{"compound": "amorphous SiO2 with 4.1 OH per nm²", "system": "N atom (in C6H14NSi; bonded to 2 C and Si; accepting an H bond from O) of the adsorbed product of the step O-H* + SiMe3(NC4H8) → O-SiMe2(NC4H8)* + CH4, coverage 0.69 per nm²", "method": "PBEsol ΔSCF on r²SCAN+rVV10 geometries", "remark": "its lab check passed, but had no case like this; one small patch, and a learned potential made the glass; the surface is metastable, as it has a lower form; the product may have lower forms", "N 1s XPS binding energy referred to the vacuum level of the surface before adsorption and calibrated to a single measured peak [eV]": 404.34}
{"compound": "amorphous HfO2 with 6.7 OH per nm²", "system": "inhibitor layer of butylamine (bound by BuNH2 + OH* → C4H10N* + H2O), 1.19 nm² cell, 0.8 molecules per nm²", "method": "r²SCAN+rVV10", "remark": "one patch of a glass that a learned potential made", "covered area fraction (van der Waals spheres)": 0.22, "widest opening diameter [Å]": 8.6, "mean height of the topmost atoms of the molecules above the surface [Å]": 4.0}
{"compound": "dissociation of adsorbed cyclo[CH2CH2CH2CHCH] into cyclo[CH2CH2CHCHCH]* and H* on Co(0001)", "method": "r²SCAN+rVV10//rev-vdW-DF2", "remark": "not checked against measurements", "ΔE of reaction with adsorbates at infinite separation [eV]": 0.00}
{"compound": "surface reaction BH2N(C(CH3)(NCH3))(CH3)(ads) → Me-amd(ads) + BH2(ads) on Ru(10-11)", "system": "Me-amd: N,N'-dimethylacetamidinate", "method": "optB88-vdW//rev-vdW-DF2", "remark": "the same calculation in rev-vdW-DF2 missed its lab check", "ETS − EIS, with the adsorbed reactant as initial state [eV]": 1.16, "apparent activation barrier, referenced to the gas-phase reactant [eV]": -2.41}
{"compound": "3C-silicon carbide", "system": "V(Si) defect, in its lowest form at each charge", "method": "HSE", "remark": "the spin is unsure; not checked against measurements", "(0/-1) CTL above the VBM [eV]": 1.38, "pressure derivative of the (0/-1) level position above the valence-band maximum [meV/GPa]": -7, "shift per unit pressure of the (0/-1) trap depth measured from the conduction band edge, EC − ET [meV/GPa]": 5}
{"compound": "interstitial H2 molecule in a-InGaZnO of composition In:Ga:Zn = 2:1:1", "system": "mean over sites beside voids, Fermi level at the conduction band minimum, against H2 gas", "method": "DD-PBE0", "remark": "a learned potential made the glass; not checked against measurements", "formation energy E_f of the intact H2 molecule with charge 0 [eV]": 0.24}
{"compound": "initially clean Rh(100) after adsorption of 20.9 O atoms per nm²", "system": "1.15 nm² cell", "method": "r²SCAN+rVV10", "remark": "a rebuilt layer, which a real surface needn't reach; its electronic state is in doubt; r2SCAN+rVV10's magnetism here may be an artefact; this coverage is unstable against its neighbours, or a lower structure was missed", "mean net atomic charge (Bader) before modification, surface Rh that gains 1 added O neighbours [e]": 0.05, "post-modification mean Bader charge of surface Rh bound to 1 added O [e]": 0.22, "average initial length of the Rh–Rh back bonds left unbroken by the modification, for surface Rh atoms that bond to 1 added O [Å]": 2.681, "average length of the unbroken Rh–Rh back bonds after surface modification, for surface Rh atoms with 1 added O attached [Å]": 2.692}
{"compound": "beta-Si3N4", "space_group": "P63/m", "system": "interstitial Zn, charge +2, no free-carrier scattering, 1e20 defects/cm³, 300 K, relaxation-time approximation", "method": "PBEsol (partly with r²SCAN force constants) + T-matrix and Boltzmann transport", "remark": "the same calculation in r2SCAN missed its lab check on dopants that give free carriers; the defect's scattering is probably a little low; this method makes the pure crystal's conductivity far too high; rough, as an atom is too loosely held to be harmonic", "phonon frequency at 50% cumulative lattice thermal conductivity [THz]": 4.7, "MFP at the 50% point of the phonon thermal conductivity accumulation function [nm]": 130}
{"compound": "the reaction TiCp(NH)Cl* → Ti(HCl)CpN* on N/Ti-terminated TiN(100)", "method": "r²SCAN+rVV10//rev-vdW-DF2", "remark": "the same calculation in rev-vdW-DF2 missed its lab check; probably too high; only an estimate, as no saddle converged; the top lies below the separated reactants or products", "ETS − EIS, with the adsorbed reactant as initial state [eV]": 3.13}
{"compound": "fragmentation of gas-phase Mo(CO)2⁺ to CO⁺ and neutral Mo(CO)", "method": "ωB97M-V//ωB97X-D3(BJ)", "remark": "not checked against measurements", "ΔE of dissociation at 0 K [eV]": 9.19}
{"compound": "indium antimonide (InSb)", "space_group": "F-43m", "system": "Ge_Sb at the ISF on the (111) plane, charge -1", "method": "r²SCAN (VASP)", "net atomic charge of Ge from Bader analysis, site nearest the fault plane [e]": -0.4, "closest germanium–indium contact at the position nearest the plane of the fault [Å]": 2.639, "Ge off-site displacement (site nearest the fault plane) [Å]": 0.00, "Bader charge of Ge far from the fault [e]": -0.4, "distance from Ge to its nearest In neighbor in the bulk-like region far from the fault [Å]": 2.637, "off-center displacement of Ge far from the fault [Å]": 0.00}
{"compound": "Si-terminated C49-TiSi2(021) slab (cell edges a < c < b) with adsorbed SiBr2", "method": "rev-vdW-DF2", "remark": "some starts fell apart, so it may be short-lived", "ΔZPE_ads [eV]": 0.04, "net QTAIM charge on the adsorbate [e]": -0.20, "adsorbate-induced work function change, one adsorbate per 1.36 nm² [eV]": 0.15, "upper end of the adsorbate's harmonic vibrational spectrum [1/cm]": 399}
{"compound": "amorphous indium-gallium oxide (1:1 In:Ga)", "system": "O atom (neighbours Ga at 1.89 Å (which has 4 O), Ga at 1.91 Å (3 O), Ga at 2.02 Å (5 O); 3.48 Å from the defect) at an O vacancy (charge +1; the missing O was bonded to 3 Ga; nearest metals Ga at 2.0 Å, Ga at 2.0 Å, Ga at 2.4 Å, In at 3.4 Å and Ga at 3.7 Å)", "method": "LAK on r²SCAN geometries", "remark": "not checked against measurements; a learned potential made the glass; it may ionize in a larger cell; this form is never the stable one in HSE06", "A_iso(¹⁷O) [MHz]": -51.4, "smallest-magnitude principal value of the ¹⁷O hyperfine tensor [MHz]": -43.0, "principal value of A(¹⁷O) with the second-largest magnitude [MHz]": -43.2, "principal value of A(¹⁷O) with the largest magnitude [MHz]": -67.9}
{"compound": "clean (110) surface of molybdenum", "system": "tetrakis(dimethylamido)hafnium adsorbed on a full inhibitor layer of butanal (bound by butanal → C4H7O* + ½ H2; 5.9 per nm²), less one molecule per cell,, 1.54 nm² cell", "method": "r²SCAN+rVV10", "shortest distance from the molecule's Hf to an inhibitor's H [Å]": 3.36, "height of the precursor Hf atom above the topmost heavy atom of the undisturbed layer [Å]": 2.4, "Bader charge of the adsorbate [e]": 0.02}
{"compound": "AlB2-type HfB2", "space_group": "P6/mmm", "system": "r2SCAN structure", "method": "LAK + Boltzmann transport with a constant mean free path", "remark": "not checked against measurements", "orbital MR (B ⊥ I, Bλ = 100 T nm, three-axis average) [%]": 1.7, "orbital MR (B ⊥ I, Bλ = 1000 T nm, three-axis average) [%]": 70, "longitudinal orbital MR (three-axis average, field × mean free path = 100 T nm) [%]": 1.4, "longitudinal orbital MR (three-axis average, field × mean free path = 1000 T nm) [%]": 42}
{"compound": "substitutional F at the O site in amorphous Ga2O3", "system": "at an O site originally bonded to Ga at 1.86 Å, Ga at 1.89 Å, Ga at 1.96 Å", "method": "r²SCAN", "remark": "a learned potential made the glass; not checked against measurements; one site in one model; includes a lasting rearrangement of the glass", "(+1/-1) CTL below the CBM [eV]": -0.30}